With RPBE//rev-vdW-DF2, we obtain for the reaction H2* → 2 H* on Ru(0001) precovered with 1.9 PhEt per nm² (1.59 nm² cell, PhEt: ethylbenzene) a reverse activation barrier from the separately adsorbed products of 1.27 eV and an energy of the transition state relative to the gas-phase reactant of 0.18 eV.
With HSE06 on r²SCAN geometries, we obtain for a Ga atom (bonded to 6 O; 3.63 Å from the defect) at interstitial H (charge +1; as a hydroxyl; nearest metals Ga at 2.3 Å, Ga at 2.3 Å, Ga at 2.5 Å, Ga at 2.9 Å and In at 3.2 Å) in a-In-Ga-O (cation ratio In:Ga = 1:1) (remark: such values missed their lab check; a learned potential made the glass) a quadrupole coupling C_Q of ⁷¹Ga of 12.9 MHz.
With optB88-vdW//rev-vdW-DF2, we obtain for the Rh(C2H4) adsorbate on Rh(111) (remark: the same calculation in rev-vdW-DF2 missed its lab check) a formation energy (against Rh(s), CH4(g) and H2(g)) of 2.21 eV.
With PBE0-D3(BJ)/SMD//B3LYP-D4, we obtain for Si-Si oxidation in the SiH2(OH)-SiH2SiH3 silicon cluster model by H2O2(aq) (3 further explicit waters, etchant at 1 mol/L, multistep oxidation) (remark: this method missed its lab check) a Gibbs energy of the reactant complex relative to the separated reactants (25 °C) of 19.5 kJ/mol, a Gibbs energy of the first transition state relative to the separated reactants (Si-O forms and H transfer, 25 °C) of 71.2 kJ/mol, a Gibbs energy of the intermediate relative to the separated reactants (adduct, 25 °C) of 69.4 kJ/mol, a Gibbs energy of the second transition state relative to the separated reactants (Si-O forms, Si-Si breaks, O-O breaks and H transfer, 25 °C) of 91.5 kJ/mol and a Gibbs energy of the product complex relative to the separated reactants (25 °C) of -481.4 kJ/mol.
Calculations on an isolated neutral Li–V atom pair (lowest electronic state found, relative to the separate atoms) with scalar-relativistic PBE0 (remark: not checked against measurements) yield an interaction energy (0.7 Å apart) of 69.28 eV, an interaction energy (0.8 Å apart) of 43.51 eV, an interaction energy (0.9 Å apart) of 27.31 eV, an interaction energy (1 Å apart) of 17.41 eV, an interaction energy (1.1 Å apart) of 11.53 eV and an interaction energy (1.2 Å apart) of 7.820 eV.
Calculations on Ir(Me-amd)(CO) adsorbed on Al/Ir-terminated IrAl(110) (Me-amd: N,N'-dimethylacetamidinate) with rev-vdW-DF2 yield a Ir-C bond length within the adsorbate of 1.85 Å and a C-O bond length within the adsorbate of 1.17 Å.
With DFT-HSE06, we obtain for H interstitial near Si3N4 on both polar faces of GaN (0.0 Å into the amorphous Si3N4 from interface 2, the N face, (000-1), of GaN against Si3N4, bonded to 1 N at charge +1, bonded to 1 N at charge -1) (remark: one site in one model; the H stays a proton, with its electrons on the stack's own atoms) a net spin moment (charge state 0) of 1 μB, a length of the H atom's shortest bond, to N (charge state 0) of 1.016 Å, an intrinsic atomic orbital (IAO) charge of the H atom (charge state 0) of 0.29 e and a largest Hirshfeld spin of one atom, on Si (charge state 0) of 0.50 μB.
Calculations on interstitial N in β-Si3N4 (charge +2, Cs symmetry, local vibrational mode: the only one, mainly a stretch of N-N) with DFT-r2SCAN yield a share of the mode's kinetic energy (on the defect's N) of 0.55, a share of the mode's kinetic energy (on an N 1.17 Å from the defect's N) of 0.45 and an angle of the motion from the c axis (for the defect's N) of 89 degrees.
With r²SCAN + harmonic transition-state theory, we obtain for a Si dangling bond (backed by three Si) near the interface of Si2N2O on Si(001) (1.0 Å into the Si from interface 2, total charge 0, reaction: Si-H → bare Si + H in a nearby bond) (remark: one path at one site in one model; only H's modes are counted; no tunnelling; the same calculation in HSE06 missed its lab check) a kinetic isotope effect on the forward rate, hydrogen over deuterium (at 125 °C) of 2.0, a kinetic isotope effect on the forward rate, hydrogen over deuterium (at 400 °C) of 1.7, a kinetic isotope effect on the reverse rate, hydrogen over deuterium (at 125 °C) of 1.8 and a kinetic isotope effect on the reverse rate, hydrogen over deuterium (at 400 °C) of 1.6.
Calculations on a single Mo adatom on Co(0001) with 0.25 ML Cu substituted into the top layer with r²SCAN+rVV10 (remark: not checked against measurements; functionals disagree on its spin; the added element's arrangement is assumed) yield a hopping diffusion barrier in the easiest direction of 0.546 eV and a barrier for exchange with a surface atom of 1.388 eV.
With r²SCAN+rVV10, we obtain for Hf0.5Zr0.5O2 in the antipolar Pbca structure with a cation-site Ce doping level of 6.25% (clamped to the polar phase's (001) plane at -1% biaxial strain, in its own lowest orientation, one quasi-random Hf15Zr15Ce2O64 cell) (remark: not checked against measurements) an energy relative to the polar Pca21 film of -17.8 meV per formula unit.
Calculations on Sc_Ga at the (110) APB in GaP (space group #216) (after sliding sideways from the ideal structure, charge 0, relative to its site in the bulk) with r²SCAN (VASP) (remark: not checked against measurements; the reference site may not be converged) yield a site energy (0.9 Å from the fault's middle, beside 3 P and 1 Ga) of 0.789 eV, a site energy (2.9 Å from the fault's middle, beside 4 P) of -0.173 eV, a site energy (4.9 Å from the fault's middle, beside 4 P) of -0.002 eV and a site energy (6.8 Å from the fault's middle, beside 4 P) of -0.071 eV.
Calculations on a Ga atom (bonded to 4 O; 3.34 Å from the defect) at an O vacancy holding one H (charge -1; as H on metal; the missing O was bonded to 1 In, 1 Ga and 2 Zn; nearest metals Ga at 2.0 Å, In at 2.1 Å, Zn at 2.3 Å, Zn at 2.4 Å and In at 3.6 Å) in InGaZnO4 in the amorphous state with LAK on r²SCAN geometries (remark: such values missed their lab check; a learned potential made the glass; it may ionize in a larger cell; metals trap two of the electrons, and in HSE06 such forms are almost never as stable as charge +1) yield a quadrupole coupling C_Q of ⁷¹Ga of -17.3 MHz.
With optB88-vdW//rev-vdW-DF2, we obtain for the dissociation of adsorbed BBB into adsorbed B2 and adsorbed B on the Ru/Si-terminated (110) surface of CsCl-type RuSi (remark: not checked against measurements; the surface itself rearranges) a reaction energy (each species adsorbed separately) of 0.73 eV.
With r²SCAN+rVV10, we obtain for a Hf atom (in C6H20HfLaN3O2; bonded to O and 3 N) of the adsorbed product of the step La-O-H* + Hf(NMe2)4 → La-O-Hf(NMe2)3* + HNMe2 (earlier: LaCp3 binds at O-H and loses Cp as CpH, then H2O replaces the grafted group's Cp with OH, releasing CpH (twice)) on α-cristobalite SiO2(101) surface with 4.9 single silanol groups per nm² (coverage 0.61 per nm²) (remark: the product may have lower forms) a bond length Hf-O of 1.88 Å, a shortest bond length Hf-N of 2.03 Å, a longest bond length Hf-N of 2.14 Å and a height above the adsorbate-free surface's top heavy atom of 2.1 Å.
Calculations on Ge incorporated on the N sublattice in wurtzite AlN (charge 0, spin 1/2, about C1 symmetry, nucleus: N with 4 Al at 1.87 to 1.89 Å, 3.13 Å from the atom with the most spin, mean of 2 alike) with DFT-HSE06 yield a net p spin on the atom (in its PAW sphere) of 0.019 electrons.
With DFT-r2SCAN, we obtain for wurtzite Ga0.75Sc0.25N with B on 8.33% of the cation sites (stress-free, one quasi-random Ga32Sc12B4N48 cell) (remark: not checked against measurements) a longitudinal sound speed along c at open circuit of 7.50 km/s.
Calculations on the reaction Me* → CH2* + H* (ligand's decomposition on a metal; following CH4 → Me* + H) on bare Ir(111) (1.02 nm² cell) with RPBE//r²SCAN+rVV10 (remark: not checked against measurements) yield a reaction energy of 0.19 eV.
Calculations on an In atom (neighbours O at 2.14, 2.20, 2.23 and 2.39 Å; nearest metal Zn at 3.21 Å; 1.85 Å from the defect) with the most spin in its sphere at an O vacancy (charge +1; the missing O was bonded to 1 In, 1 Ga and 1 Zn; nearest metals In at 1.9 Å, Zn at 2.3 Å, Ga at 2.6 Å, In at 3.0 Å and In at 3.2 Å) in amorphous In-Ga-Zn oxide (In:Ga:Zn = 2:3:1) with DFT-r2SCAN (remark: not checked against measurements; a learned potential made the glass; this method's Ga and In couplings were 30 to 70% too small in two measured radicals; the isotropic part lacks core polarization; this form is never the stable one in HSE06) yield an isotropic ¹¹⁵In hyperfine coupling of 6663 MHz, a principal ¹¹⁵In hyperfine value (smallest in size) of 6568 MHz, a principal ¹¹⁵In hyperfine value (middle in size) of 6569 MHz and a principal ¹¹⁵In hyperfine value (largest in size) of 6852 MHz.
Calculations on a C atom (bonded to 3 H and S) of intact adsorbed MeSH on clean C54 TiSi2(001) surface (coverage 0.64 per nm²) with RPBE ΔSCF on r²SCAN+rVV10 geometries (remark: not checked against measurements; the thin slab distorts; the surface is metastable, as it has a lower form) yield a core-level C 1s binding-energy shift (relative to C bonded to 3 H and S in gaseous MeSH, after adding the adsorbate-free surface's work function) of -2.28 eV.
Calculations on bis(ethylcyclopentadienyl)ruthenium adsorbed on a full inhibitor layer of bis(dimethylamino)dimethylsilane (bound by SiMe2(NMe2)2 → SiC4H12N* + C2H6N*; 1.1 per nm²), less one molecule per cell, on bare TiN(100) (1.78 nm² cell) with transition-state theory on r²SCAN+rVV10 (remark: not checked against measurements; with estimated vibrations) yield a Arrhenius activation energy of molecular desorption (250 °C) of 1.02 eV, a log10 of the prefactor of molecular desorption in s⁻¹ (250 °C) of 18.2, a log10 of the rate constant of molecular desorption in s⁻¹ (150 °C) of 6.1, a log10 of the rate constant of molecular desorption in s⁻¹ (250 °C) of 8.4 and a log10 of the rate constant of molecular desorption in s⁻¹ (350 °C) of 10.0.
Calculations on a Si atom (bonded to 3 O at 1.65 Å; 1.3 Å from the defect's centre; 0.8 Å into the amorphous SiO2 from the interface) at an O vacancy (charge 0; 0.4 Å into the amorphous Si3N4 from the interface) in a stack of SiO2 film on Si3N4 with r²SCAN ΔSCF on HSE06 geometries (remark: atoms' shifts narrowly missed their lab check; one small model of the interface; the frozen core made Si's shifts 12% too large in test molecules) yield a core-level Si 2p binding-energy shift (relative to the same atom without the defect) of -0.81 eV.
With LC-ωPBE-D3(BJ)/SMD//B3LYP-D4, we obtain for Si-F cleavage by OH⁻(aq) in SiH3-F (3 further explicit waters, etchant at 1 mol/L, associative path) (remark: this method missed its lab check; rough, as its top isn't a saddle) a Gibbs energy barrier at 25 °C (largest rise from the reactants or any minimum reached first) of 33.1 kJ/mol and a log10 of the Eyring rate per bond in s⁻¹ (25 °C, 1 mol/L of etchant) of 7.0.
Calculations on interstitially incorporated In in amorphous Ta2O5 (charge +1, Fermi level at mid-gap, mean over cells' lowest sites) with HSE06 on r²SCAN geometries (remark: not checked against measurements; a learned potential made the glass) yield a solution energy (against a free In atom) of -2.72 eV.
With DFT-HSE06, we obtain for Cr incorporated on the Hf sublattice in monoclinic HfO2 (space group #14) (in its lowest form at each charge) (remark: the supercell may bias an open shell's anisotropy; not checked against measurements) a lowest principal value of the elastic dipole (positive if it expands the crystal) (charge 0) of -14.1 eV, a middle principal value of the elastic dipole (positive if it expands the crystal) (charge 0) of -6.4 eV and a highest principal value of the elastic dipole (positive if it expands the crystal) (charge 0) of 0.1 eV.
Calculations on a Cl atom (bonded to Al) of gaseous chlorodimethylaluminium (AlMe2Cl) (isolated molecule) with PBEsol ΔSCF on r²SCAN+rVV10 geometries (remark: its lab check passed, but lacked some of these elements) yield a core-level Cl 2p3/2 binding energy (from the vacuum level, calibrated to one measured line) of 205.37 eV and a core-level Cl 2p3/2 binding-energy shift (relative to Cl bonded to H in gaseous HCl) of -2.02 eV.
With r²SCAN+rVV10, we obtain for the reaction 1/2 Cl2(g) → Cl(surface) on initially bare InP(110), after adsorbing 4.1 Cl per nm² (1.47 nm² cell) (remark: this method missed its lab check on metals; a rebuilt layer, which a real surface needn't reach) a mean reaction energy (from zero up to this coverage) of -2.03 eV and a mean reaction energy (from 2.7 per nm² up to this coverage) of -2.35 eV.
With PBEsol on r²SCAN+rVV10 geometries, we obtain for SrGeO3 perovskite (stress-free, space group Pm-3m, pseudocubic axes a ≤ b ≤ c) (remark: this method missed its lab check; its symmetry isn't settled) an optical permittivity along a of 4.87, an optical permittivity along b of 4.87 and an optical permittivity along c of 4.87.
With DFT-HSE06, we obtain for P on Ge's site in alpha-quartz GeO2 (space group P3121) (in its lowest form at each charge) (remark: not checked against measurements) a lowest principal value of the elastic dipole (positive if it expands the crystal) (charge +1, Fermi level at the valence band top) of -4.2 eV, a middle principal value of the elastic dipole (positive if it expands the crystal) (charge +1, Fermi level at the valence band top) of -2.7 eV and a highest principal value of the elastic dipole (positive if it expands the crystal) (charge +1, Fermi level at the valence band top) of -1.7 eV.
Calculations on a rutile-based superlattice of TiO2 and SnO2 layered parallel to the (110) plane (1 and 3 cation planes in turn, stress-free, space group Pm, the ideal rutile cell's axes a ≤ b) with DFT-PBEsol (remark: not checked against measurements; undoped rutile TiO2 comes out much too soft) yield a mean polar displacement of Ti along a of 0.141 Å, a mean polar displacement of Ti along b of 0.141 Å, a mean polar displacement of Ti along c of 0.055 Å and an ionic polarization from formal charges of 9.9 μC/cm².
With r²SCAN+rVV10, we obtain for the N2 + holey h-BN system (one molecule on a free-standing single layer, six atoms of one ring removed, 6 rim atoms bearing one H apiece) (in its physisorption well) a distance of its centre of mass from the sheet's mid-plane of 2.65 Å, a lateral distance of its centre of mass from the defect's centre of 0.67 Å, an acute angle between the molecule's axis and the sheet's normal of 70 degrees, a Bader charge of the molecule of -0.01 e, a shortest distance from the molecule's N to the sheet's H of 3.06 Å and a shortest distance from the molecule's N to the sheet's N of 3.48 Å.
With rev-vdW-DF2//r²SCAN+rVV10, we obtain for CF3COOH on clean monoclinic WO3(001) (coverage 0.92 per nm², intact) (remark: not checked against measurements) an adsorption energy (negative if bound) of -1.05 eV.